- AgZnInTe3 (silver zinc indium telluride) (space group I-42d, no. 122), (110) face: r²SCAN ionization energy 5.33 eV
- ScSbO3 (space group R3m): r²SCAN density 4.82 g/cm³, energy above competing phases 67 meV/atom, cohesive energy 5.58 eV/atom
- La3InTe6 (lanthanum indium telluride) (space group Cmc21, no. 36): r²SCAN+rVV10 (remark: without LO-TO splitting) top optical phonon 180 cm-1
- chalcopyrite BeGeAs2: AMSET without the carriers' screening of phonons (r²SCAN's bands fitted to HSE06's, with spin-orbit coupling) share of polar phonons in the pure crystal's scattering of holes at 600 K 82 %, ratio of the best axis's peak power factor with holes at 600 K by AMSET to the worst axis's at that doping 1.0, peak power factor with holes at 600 K by AMSET along the best axis 47.9 μW/(cm K²), conductivity with 10¹⁹ holes per cm³ at 600 K by AMSET 190 S/cm, mobility with 10¹⁹ holes per cm³ at 600 K by AMSET 118 cm²/(V s)
- Er3TlS (space group Pnma), (103) surface: r²SCAN work function 3.27 eV
- Ti3GeO8 (space group I-42m, no. 121): HSE calculated least direct gap 4.39 eV, density 5.01 g/cm³, energy above competing phases 142 meV/atom
- ZnMnFe4O8 (zinc manganese iron oxide) (space group F-43m, no. 216): time-dependent r²SCAN main peak of electron energy loss by TDDFT 23.6 eV
- ScHfGaGe3 (scandium hafnium gallium germanide) (space group Amm2, no. 38): r²SCAN width of the hyperbolic range of photon energy 0.00 eV, chroma C* 2, lightness L* 78, redness a* 2, yellowness b* -1, least plasma energy over polarisations 4.10 eV
- Y6N5 (yttrium nitride) (space group C2/m, no. 12), (10-1) face: r²SCAN work function 2.23 eV
- AgMgInSe3 (silver magnesium indium selenide) (space group Cm, no. 8): strained cells' stresses (r²SCAN+rVV10) longitudinal modulus, as AMSET was given it 70 GPa
- Tl3NbO4 (thallium niobium oxide) (space group P63, no. 173): r²SCANh volume 24.7 Å³/atom
- Mg2Al2Se5 (magnesium aluminum selenide) (space group P-3m1, no. 164): r²SCAN+rVV10 lattice thermal conductivity in r2SCAN with dispersion forces at 300 K in the best direction 8.4 W/(m K)
- Hf7N8 (hafnium nitride) (space group P-1, no. 2): r²SCAN energy of formation -1.91 eV/atom
- Co-Pd compound CoPd5 (space group C2/m, no. 12): r²SCAN net moment 0.61 μB/atom
- CdPo (space group F-43m, no. 216): Boltzmann equation in r²SCAN+rVV10 share of the lattice thermal conductivity that is tunnelling between modes at 300 K by the Boltzmann equation in r2SCAN 2.42 %, mean width of the phonons, as a share of their frequency, at 300 K by the Boltzmann equation in r2SCAN 3.14 %
- BiMg2O4 (bismuth magnesium oxide) (space group C2/m, no. 12): r²SCAN energy of formation -2.05 eV/atom